Simulation summary

L12-ordered CoPt3 was studied in PBEsol, where its near-Fermi-level density of states (DOS, window half-width ≈ 0.2 eV) equals 1.368 states/eV per atom, its mean carrier speed at the Fermi energy equals 3.235 10⁵ m/s, its DOS spin polarization near EF equals -38.78 % and its max. atomic spin moment ms equals 1.944 μ_B. As measured, CoPt3 (Pm-3m) has an ordered moment of 1.64 μB (L1_2 ordered, for Co, bulk, chemically ordered, polarized neutron scattering).

Within r²SCAN, AgCu3Ga2 (#156) is found to have a ρ × λ parallel to the c axis of 9.987 10⁻¹⁶ Ω m².